crystal  case  method  remark  solute segregation energy, referenced to a substitutional site in bulk RhAl (negative values favour segregation) [eV]
Ni-for-Al substitution at the Σ5 (310)[001] symmetric tilt grain boundary in RhAl of CsCl type  solute on the Al site 1.9 Å away from the interface plane, boundary area of 0.84 nm² per solute atom  DFT (r2SCAN)  not checked against measurements  0.34